formula; space group; method; result
lithiotantite (LiTa3O8); -; HSE06; "computed smallest direct gap 5.33 eV; computed band-gap energy (incl. SOC) 5.23 eV; ρ 8.18 g cm⁻³; energy above the lowest-energy combination of other phases -6 meV atom⁻¹"
Na2GeS3; P21/c; HSE06; computed smallest direct gap 3.68 eV
SrAg3F6; P21/c; HSE06; computed smallest direct gap 1.66 eV
ZrVO4; P2/c; HSE06; computed smallest direct gap 2.60 eV